First-principles data

Q: What does ωB97M-V//ωB97X-D3(BJ) give for gaseous Ru(OOH)Cl3?
A: The lowest-energy spin multiplicity is 1.

Task: estimate the ωB97M-V//ωB97X-D3(BJ) result for gaseous MoO(CH3N(CH3)NH)Cl2.
Answer: lowest-energy spin multiplicity 2

Task: estimate the ωB97M-V//ωB97X-D3(BJ) result for gaseous MnCp(CO)2(OH2)⁻ (in loosely held pieces, anion of: aquadicarbonyl(cyclopentadienyl)manganese).
Answer: multiplicity of the most stable spin state 2

Q: What does ωB97M-V//ωB97X-D3(BJ) give for gaseous MoCl2(NCMe)2⁻ (rearranged, anion of: bis(acetonitrile)dichloromolybdenum)?
A: The multiplicity of the most stable spin state is 2.

Q: What does ωB97M-V//ωB97X-D3(BJ) give for gaseous WH4Cl?
A: The lowest-energy spin multiplicity is 2.

Task: estimate the ωB97M-V//ωB97X-D3(BJ) result for gaseous Co(cyclo[C(CHCH3)CHCHCHCH])(EtCp).
Answer: lowest-energy spin multiplicity 3

Q: What does ωB97M-V//ωB97X-D3(BJ) give for gaseous MoH3Cl2?
A: The lowest-energy spin multiplicity is 2.

Task: estimate the ωB97M-V//ωB97X-D3(BJ) result for gaseous Ir(CH3C(O)O)F5.
Answer: lowest-energy spin multiplicity 4